PET-OMat-S (machine-learned potential) gives GeHf2SiSb2 (space group P-4m2) a C44 of 69.74 GPa, a Poisson's ratio (Voigt–Reuss–Hill average) of 0.246, a polycrystalline P-wave velocity of 4.414 km/s, an aggregate shear-wave velocity VS of 2.562 km/s and a θD from elastic constants of 309.4 K.
MACE-MPA-0 (machine-learned potential) predicts that AuSc2Zr2 (space group I4/mmm) has a C44 of 46.66 GPa, a Poisson's ratio (Voigt–Reuss–Hill average) of 0.315, a polycrystalline P-wave velocity of 4.047 km/s, an aggregate shear-wave velocity VS of 2.104 km/s and a θD from elastic constants of 250.0 K.
PET-OMat-S (machine-learned potential) gives CdMgSSe (space group P6_3mc) a C44 of 14.75 GPa, a Poisson's ratio (Voigt–Reuss–Hill average) of 0.344, a polycrystalline P-wave velocity of 4.253 km/s, an aggregate shear-wave velocity VS of 2.072 km/s and a θD from elastic constants of 232.7 K.
SevenNet-l3i5 (machine-learned potential) predicts that LiCd2AlSe4 (space group I-4) has a C44 of 19.07 GPa, a Poisson's ratio (Voigt–Reuss–Hill average) of 0.329, a polycrystalline P-wave velocity of 3.540 km/s, an aggregate shear-wave velocity VS of 1.789 km/s and a θD from elastic constants of 200.0 K.